## Co4InTl in P-6m2
DFT-PBE results
DOS within ~0.2 eV of E_F: 1.763 states/eV per atom
spin polarisation near the Fermi level: -67.90 %
largest on-site spin moment: 1.470 Bohr magnetons

## LiCdPtSn in F4̄3m
DFT (LDA) results
DOS within ~0.2 eV of E_F: 0.253 states/eV per atom
⟨v_F⟩: 10.15 10⁵ m/s